Within DFT-PBE, CsCaIBr₂ (P4/mmm, tetragonal) (remark: doubtful) is found to have a hole mass (harmonic mean over directions) of 1.247 m_e. Within DFT (LDA), Cs₂Ge₂Cl₃Br₃ (Cm, monoclinic) ([001], [010] shear strain component = +1.5%) (remark: doubtful: the gap is so narrow that the bands may be inverted) is found to have a hole mass (harmonic mean over directions) of 0.029 m_e. Cu₂ScGaO₄ (P3̄m1, trigonal) was studied in DFT (r2SCAN) (remark: doubtful), where its hole mass (harmonic mean over directions) equals 1.302 m_e. Within DFT-PBE, NaGe₃P₃ (Pmc2₁, orthorhombic) (-3% (001) biaxial strain) is found to have a hole mass (harmonic mean over directions) of 0.796 m_e, an energy relative to the unstrained cell of 10.19 meV/atom and a mean in-plane stress, positive in tension of -2.376 GPa. Within PBE+D4, RbP₂BiSe₆ (P2₁, monoclinic) (remark: doubtful) is found to have a hole mass (harmonic mean over directions) of 1.297 m_e. Within DFT (LDA), K₂Na₂OBr₂ (I4/mmm, tetragonal) (remark: doubtful) is found to have a hole mass (harmonic mean over directions) of 1.328 m_e. Within DFT (r2SCAN), LaYO₃ (P3m1, trigonal) (+1.5% (101̄0) biaxial strain) (remark: doubtful) is found to have a hole mass (harmonic mean over directions) of 1.218 m_e. Within DFT (LDA), PbCdSe₂ (R3m, rhombohedral) is found to have a hole mass (harmonic mean over directions) of 0.519 m_e. Sn₂SeO₃ (R3̄m, rhombohedral) was studied in WC, where its hole mass (harmonic mean over directions) equals 1.882 m_e, its shear modulus (Hill average) equals 41.99 GPa, its Young's modulus (Hill average) equals 106.1 GPa, its elastic constant C11 equals 127.9 GPa and its elastic constant C12 equals 41.61 GPa. Zn₄Te₃S (Cm, monoclinic) was studied in r2SCAN+rVV10, where its hole mass (harmonic mean over directions) equals 0.287 m_e. Zn₅S₄Se (I4̄m2, tetragonal) was studied in DFT-PBEsol, where its hole mass (harmonic mean over directions) equals 0.354 m_e. Within DFT-PBEsol, 4H-BaMnO₃ (P6₃/mmc, hexagonal) (remark: not the ground state; doubtful: the gap is so narrow that the bands may be inverted) is found to have a hole mass (harmonic mean over directions) of 1.906 m_e.